First-principles data

Crystal	Symmetry	Functional	Shear modulus [GPa]	Young's modulus (Y) [GPa]
Rb2GeTeO6	No. 146	r2SCAN meta-GGA	40	100